Calculated properties

| compound | space group | case | method | electronic density of states near the Fermi level (within about 0.2 eV) [states/eV per atom] | Fermi-surface average of vF [10⁵ m/s] | C11 [GPa] | C12 [GPa] | C44 [GPa] |
|---|---|---|---|---|---|---|---|---|
| cubic GeIn | Pm-3m | at the lattice parameters of PdIn | PBE | 0.455 | 13.54 | 119.8 | 155.6 | 37.40 |